crystal & case & functional & mean net atomic charge (Bader) before modification, surface Ga that gains 1 added Br neighbours [e] & q_Ga from Bader analysis, averaged over surface Ga with 1 bonded added Br, after modification [e] & mean interatomic distance, prior to modification, along the Ga–As back bonds that stay intact, for surface Ga binding 1 added Br [Å] & mean Ga–As back-bond length after modification, intact back bonds of surface Ga bonded to 1 added Br [Å] \\
\hline
clean (110) surface of GaAs following HBr adsorption to a coverage of 4.4 molecules/nm² & periodic surface cell, 1.35 nm² in area & r²SCAN+rVV10 & 0.68 & 0.97 & 2.416 & 2.437 \\